Calculated properties

* AuCuPdSn$_{2}$ (P3m1, #156): hybrid DFT (HSE06) electronic DOS in a window of about ±0.2 eV centered on the Fermi energy 0.260 states/eV per atom
* Mo$_{2}$Nb (P$\bar{3}$m1, #164), (10$\bar{1}$0) slab, 7.8-Å-thick slab: DFT (LDA) electronic DOS in a window of about ±0.2 eV centered on the Fermi energy 0.922 states/eV per atom
* Ca3Sn (P63/m), (0001) surface, 11.0 Å film: r2SCAN+D3(BJ) electronic DOS in a window of about ±0.2 eV centered on the Fermi energy 0.635 states/eV per atom
* C$_{3}$W$_{2}$Zr$_{2}$ (R$\bar{3}$m, #166), (11$\bar{2}$0) slab, 7.8-Å-thick slab: DFT (r2SCAN) (remark: doubtful: the cells may differ in a second way, such as a distortion that only some of them made, so their differences needn't come from the stated change) electronic DOS in a window of about ±0.2 eV centered on the Fermi energy 0.230 states/eV per atom
* K$_{3}$S$_{4}$W (I$\bar{4}$3m, #217), (001) slab, 7.6-Å-thick slab: hybrid DFT (HSE06) (remark: doubtful) electronic DOS in a window of about ±0.2 eV centered on the Fermi energy 0.620 states/eV per atom
* Hf$_{4}$ScZn$_{5}$ (P4/mmm, #123), (110) slab, 9.2-Å-thick slab: DFT-PBEsol electronic DOS in a window of about ±0.2 eV centered on the Fermi energy 0.967 states/eV per atom
* PdTaZn$_{2}$ (P4/mmm, #123), (110) slab, 8.1-Å-thick slab: DFT (r2SCAN) electronic DOS in a window of about ±0.2 eV centered on the Fermi energy 0.586 states/eV per atom
* Al$_{4}$Fe$_{5}$Si (P4/mmm, #123): DFT (r2SCAN) electronic DOS in a window of about ±0.2 eV centered on the Fermi energy 0.792 states/eV per atom, spin polarization around the Fermi energy -69.22 %, maximum site-projected spin moment 0.943 μ_B